Calculated properties

When substitutional Al on the Zr site paired with substitutional C on the O site in HZO (space group #7) (polar orthorhombic phase, Hf and Zr in alternate (001) planes, charge 0, spin 1/2, on the O site with 1 Hf and 2 Zr at a mean 2.11 Å, about C1 symmetry, nucleus: Zr with 7 O at 2.11 to 2.29 Å, 3.09 Å from the atom with the most spin) is calculated with PBEsol on HSE06 geometries (remark: the isotropic part is numerically unsure by about 3 MHz; the isotropic part lacks core polarization), the isotropic hyperfine parameter a for zirconium-91 is -14.2 MHz. When substitutional Zn on the In site paired with substitutional Zr on the In site in cubic indium sesquioxide (charge +1, spin 1/2, on the In site with 6 O at a mean 2.19 Å and the In site with 6 O at a mean 2.19 Å, about C1 symmetry, nucleus: Zr with 6 O at 2.06 to 2.19 Å, part of the defect, 6.17 Å from the atom with the most spin) is calculated with r²SCAN on HSE06 geometries (remark: the isotropic part is numerically unsure by about 3 MHz; the isotropic part lacks core polarization; in a test radical the isotropic part was over 25% off the all-electron value), the isotropic hyperfine parameter a for zirconium-91 is 0.19 MHz. We ran HSE06 hybrid DFT on substitutional Ga on the Zr site paired with substitutional Ge on the Zr site in baddeleyite (zirconium oxide) (charge 0, spin 1/2, about C1 symmetry, nucleus: Zr with 7 O at 2.09 to 2.25 Å, 3.36 Å from the atom with the most spin) (remark: a lower, rearranged state exists; the isotropic part is numerically unsure by about 3 MHz; the isotropic part lacks core polarization) and found that its isotropic hyperfine parameter a for zirconium-91 is 4.54 MHz. When C on O's site next to Zr on Hf's site in monoclinic HfO2 (space group P21/c) (charge +3, spin 1/2, on the O site with 3 Hf at a mean 2.08 Å, about C1 symmetry, nucleus: Zr with 6 O at 2.01 to 2.22 Å and 1 C at 2.63 Å, part of the defect, 2.63 Å from the atom with the most spin) is calculated with HSE06 hybrid DFT (remark: the isotropic part is numerically unsure by about 3 MHz; the isotropic part lacks core polarization), the isotropic hyperfine parameter a for zirconium-91 is 3.75 MHz.